HSE06+D3(BJ) run on Sc3InO4Cl2Br2 (Fmm2) finished: GH = 26.69 GPa, Hill-averaged Young's modulus = 66.02 GPa, ω_max(Γ) of the simulation cell = 655.8 1/cm, mixing enthalpy with respect to Pmm2 Sc2O2ClBr and Pmm2 In2O2ClBr = 18.48 meV per atom, νH = 0.237
PBE0 run on cubic TiRuAl2 (#216), +2.4% biaxial strain in the (001) plane, other dimensions held finished: calculated E_gap = 1.45 eV
PBEsol+D3(BJ) run on BIn3N3P (Amm2) (remark: doubtful: it includes the strain energy of another functional's geometry) finished: formation energy from the elements = -0.10 eV/atom
HSE06 run on triclinic Ca3MgAs2N6 (#1) finished: calculated E_gap = 3.83 eV
PET-MAD-S 1.6+D3(BJ) (machine-learned potential) run on RbCaH2F (P4/mmm) finished: incompressibility = 33 GPa
MACE-MPA-0 (machine-learned potential) run on triclinic CuMg2As2O8 (#2) finished: incompressibility = 70 GPa
HSE06 run on orthorhombic Ga5BP6 (#25), on the lattice of Ga5BAs6 finished: calculated E_gap = 1.86 eV
r²SCAN+D3(BJ) run on rhombohedral Ti3Si4C7 (#160), +2% biaxial strain in the (10-10) plane finished: volume per atom = 11.7 Å^3/atom
HSE12 run on Zr3SeTe5 (P3m1), -0.8% biaxial strain in the (0001) plane finished: electronic density of states near the Fermi level (within about 0.2 eV) = 0.119 states/eV per atom
PET-OMAD-S+D3(BJ) (machine-learned potential) run on tetragonal Mg2AgAlS4 (#121) finished: volume per atom = 21.0 Å^3/atom
PET-OMAD-S (machine-learned potential) run on tetragonal SrPdCuGe2 (#119), at 12 GPa (remark: without LO-TO splitting) finished: ω_max(Γ) = 261 1/cm
vdW-DF3-opt2 run on hexagonal BaCuSi (#194) finished: volume per atom = 24.7 Å^3/atom
LDA run on monoclinic Bi2S2ICl (#6) finished: volume per atom = 29.1 Å^3/atom
PBEsol run on BaZn2AgGe (I4mm) finished: volume per atom = 21.5 Å^3/atom
PBEsol run on tetragonal Fe2Ni3Ag (#123) finished: volume per atom = 11.7 Å^3/atom
revTPSS run on rhombohedral KNa2BiBr6 (#146) finished: electron effective mass m* = 1.46 m_0